Calculated properties

compound & space group & case & functional & remark & work function φ [eV] \\
\hline
orthorhombic B4Fe2Mo(001) surface & Immm & film thickness 18.8 Å & r²SCAN & doubtful & 4.36 \\